First-principles data

Q: What does r2SCAN give for Pt2In3Al2 in Immm?
A: The magnetic moment per atom is 0.00 Bohr magnetons per atom.

Task: estimate the r2SCAN+U+rVV10 result for NaCu2VO4 in I-42m.
Answer: computed E_g^dir 1.62 eV

Q: What does r2SCAN give for CoMnFeCrN4 in Pmma?
A: The largest atom-resolved magnetic moment is 3.36 μ_B, the magnetization is 0.66 T, the abs(P(E_F)) is 34 % and the energy of the lowest non-ferromagnetic order relative to the ferromagnetic state is -53 meV per magnetic atom.

Q: What does r2SCAN+rVV10 give for Ag4(S2O7)(SO4) in P1?
A: The enthalpy of formation is -1.04 eV/atom.

Q: What does PBE0 give for B2O3 in P32?
A: The computed bandgap energy is 11.31 eV.
When B2O3 (α, hexagonal, P3121) is measured, the band gap is 9.0 eV.

Task: estimate the r2SCAN+U result for CuO2 in Pnnm.
Answer: computed E_g^dir 1.24 eV

Q: What does r2SCAN give for Ba3SrO3 in P4/nmm?
A: The magnetic moment per atom is 0.00 Bohr magnetons per atom.

Task: estimate the r2SCAN result for PdB3 in P-1.
Answer: E_compound − E_competing phases 52 meV per atom and DOS at the Fermi level 0.11 per eV per atom

Task: estimate the the learned potential PET-MAD, at its own relaxed structure and not DFT's result for MgPt2P2 in R-3m.
Answer: mean atomic volume of the MLFF-optimized structure 17.21 Å³/atom, formation energy ΔE_f with structures relaxed and evaluated by a machine-learned interatomic potential -0.640 eV/atom and formation energy with respect to competing phases, with relaxations and energies from the same ML interatomic potential 206 meV per atom

Q: What does r2SCAN give for Ca3MnN3 in P63/m?
A: The computed E_g^dir is 0.27 eV.

Q: What does r2SCAN+U+rVV10 give for Bi2NiHfO6 in P21/c?
A: The enthalpy of formation is -2.08 eV/atom.

Q: What does r2SCAN+rVV10 give for ZnGa2HfS6 in C2/m?
A: The D_calc is 4.41 g/cm^3, the E_compound − E_competing phases is 32 meV per atom and the atomisation energy per atom is 4.42 eV/atom.